- BiScTe3 in C2/c, temperature: 600, bands: hse06, carriers: holes, doping: 19: strained cells' levels (r2SCAN, without spin-orbit coupling) holes' deformation potential 1.3 eV
- Zn3(PO4)2 in C2: hybrid DFT (HSE06) theoretical least direct gap 5.18 eV, density 3.69 g/cm³, energy above competing phases 48 meV/atom [experiment: Zn3(PO4)2 (monoclinic): density 4 g/cm³ (288 K)]